At the DFT (PBEsol) level, a neutral Co vacancy (site 3 of 4) in CoFe in P4mm (32-atom cell) shows a mean density of states in a window of roughly ±0.4 eV centred on EF of 0.804 states/eV per atom, a spin polarization near the Fermi level of -51.09 %, a total magnetization of the cell of 68.24 μ_B and a highest spin moment of any atom of 2.782 μ_B. At the DFT-LDA level, A15 V3Pd shows a mean density of states in a window of roughly ±0.4 eV centred on EF of 1.310 states/eV per atom. At the SOGGA level, silicon on the carbon site in Co3GaC in Pm-3m (substitution level 1/7) shows a mean density of states in a window of roughly ±0.4 eV centred on EF of 0.978 states/eV per atom. According to r2SCAN meta-GGA, Sn substituting for Sb (4-fold site) in La2IrNi4Sb3 in P-4m2 (16.7% Sn) has a mean density of states in a window of roughly ±0.4 eV centred on EF of 0.875 states/eV per atom. According to v2-sregTM, silver on the ruthenium site in Zr2RuPd in P4/mmm (substitution level 1/8) has a mean density of states in a window of roughly ±0.4 eV centred on EF of 0.862 states/eV per atom. At the DFT-LDA level, HfTiCrIr in I4/mmm shows a mean density of states in a window of roughly ±0.4 eV centred on EF of 0.872 states/eV per atom, a spin polarization near the Fermi level of -18.11 % and a highest spin moment of any atom of 0.773 μ_B. At the optPBE-vdW level, nitrogen on the sulfur site in Mn2GeS4 in I4_1/amd (substitution level 1/16) shows a mean density of states in a window of roughly ±0.4 eV centred on EF of 0.631 states/eV per atom, a spin polarization near the Fermi level of -43.68 %, a total magnetization of the cell of 14.7 μ_B and a highest spin moment of any atom of 2.094 μ_B. At the DFT (PBEsol) level, Ge5Se6 in C2/m shows a mean density of states in a window of roughly ±0.4 eV centred on EF of 0.414 states/eV per atom. At the r2SCAN meta-GGA level, a neutral Au vacancy in Ti3AuN2 in P63/mmc (48-atom cell) shows a mean density of states in a window of roughly ±0.4 eV centred on EF of 0.563 states/eV per atom. According to HISS, tantalum on the niobium site (site 2 of 2) in Nb3SnS6 in P6_322 (substitution level 1/12) has a mean density of states in a window of roughly ±0.4 eV centred on EF of 0.254 states/eV per atom. At the r2SCAN+SOC level, Zr3TiTe8 in R-3m (remark: doubtful) shows a mean density of states in a window of roughly ±0.4 eV centred on EF of 0.322 states/eV per atom. At the DFT (PBEsol) level, zinc on the indium site in Zr4InN2 in Cmcm (substitution level 1/4) (remark: doubtful: it relaxed to a cell whose proportions differ from the given one's by over 8%) shows a mean density of states in a window of roughly ±0.4 eV centred on EF of 0.390 states/eV per atom.